Calculated properties

1. oxygen on a monolayer of Ru on Pt(111), after 30 L of O2 at 400 K: the mean of r2SCAN and BEEF-vdW differential adsorption energy ΔE_diff of the last O adatoms -2.27 eV, average O adsorption energy -2.67 eV